HSE06 predicts that Mg2BN2Br in C2/c has an enthalpy of formation of -1.15 eV/atom.